First-principles data

r2SCAN ΔSCF on r2SCAN+rVV10 geometries gives a Ru atom (bonded to 7 C, and to 3 Mo of the surface) of intact adsorbed (2,4-dimethylpentadienyl)(ethylcyclopentadienyl)ruthenium on clean Mo(110) surface (surface coverage 0.89 nm⁻²) (remark: not checked against measurements; partly dissociated, with a bond stretched by over 18%; less sure for a transition metal in a compound) a core-level Ru 3d5/2 binding-energy shift (relative to Ru bonded to 10 C in gaseous Ru(EtCp)(dmpd), after adding the adsorbate-free surface's work function) of -1.08 eV, an initial-state part of the Ru 3d5/2 shift (relative to Ru bonded to 10 C in gaseous Ru(EtCp)(dmpd), after adding the adsorbate-free surface's work function) of 1.70 eV and a final-state (screening) part of the Ru 3d5/2 shift (relative to Ru bonded to 10 C in gaseous Ru(EtCp)(dmpd), after adding the adsorbate-free surface's work function) of -2.78 eV. RPBE ΔSCF on r2SCAN+rVV10 geometries predicts that a Ru atom (in C14H18Ru; bonded to H and 6 C, and to 3 Ru of the surface) of reacted Ru(EtCp)2 (rearranged) on clean Ru(0001) surface (surface coverage 0.99 nm⁻²) (remark: not checked against measurements; other products may be lower; less sure for a transition metal in a compound) has a core-level Ru 3d5/2 binding-energy shift (relative to Ru bonded to 10 C in gaseous Ru(EtCp)2, after adding the adsorbate-free surface's work function) of -0.49 eV.